First-principles data

* MnBr2 in C2/m, monoclinic, P = 1.5 GPa: rev-vdW-DF2 lattice constant a 6.538 Å, lattice constant b 3.776 Å, lattice constant c 6.005 Å, density 4.811 g/cm³, mean distance to the nearest neighbour 2.653 Å, shortest distance from Br to its first shell of neighbours 2.653 Å; vs measured: MnBr2 (P-3m1) at ambient pressure: density 4.385 g/cm³ (298 K, specific gravity 25/4 C)
* ordered Sr0.5Ca0.5TiO3 in P4mm, tetragonal, cell parameters taken from SrPbTi2O6: GGA-PBEsol lowest optical phonon at the zone centre (negative if imaginary) -57.84 cm⁻¹, mean electronic relative permittivity 5.904, long-wavelength refractive index (mean over directions) 2.430, birefringence (extraordinary less ordinary index) -0.105